compound & system & method & remark & A_iso(⁶⁹Ga) [MHz] & b(⁶⁹Ga) (axial hf term, A∥ = a + 2b) [MHz] \\
\hline
GaN & Au_i defect, charge +2, spin 1/2, about Cs symmetry, nucleus: Ga with 4 N at 1.94 to 1.96 Å, 3.24 Å from the atom with the most spin & r²SCAN on HSE06 geometries & the isotropic part lacks core polarization; in a test radical the isotropic part was over 25% off the all-electron value & -6.85 & 0.44 \\